Simulation summary

At the HLE16 level, In4Al3Sb7 (R3m) (R3m order with 29% unlike pairs) shows a computed smallest direct gap of 0.236 eV.
At the DFT-HSE06 level, CdPb3Te4 (R-3m) (+1.2% equibiaxial strain in (0001)) shows a computed smallest direct gap of 1.166 eV, a hole mass (harmonic mean over directions) of 0.244 m_e, an energy relative to the unstrained cell of 1.828 meV/atom and a mean in-plane stress, positive in tension of 0.746 GPa.